Calculated properties

[r²SCAN+rVV10//rev-vdW-DF2] Al(CH3)3 adsorbed on Ru(0001) with a precoverage of 5.9 CH3 nm⁻², periodic surface cell of 1.02 square nanometres (remark: the same calculation in rev-vdW-DF2 missed its lab check on clean surfaces; the layer rearranges into a higher form than its reference, and a lower one may exist; an adsorbed state may be short-lived): ΔΔE_ads vs. clean surface (positive = weaker binding) = 0.91 eV
[RPBE//rev-vdW-DF2] adsorbed CH3OH on Mo(110) (cyclopentadienyl precoverage 2.3 nm⁻²), periodic surface cell of 1.75 square nanometres (remark: the same calculation in rev-vdW-DF2 missed its lab check on clean surfaces; the clean surface's cell may differ in width): ΔΔE_ads vs. clean surface (positive = weaker binding) = 0.40 eV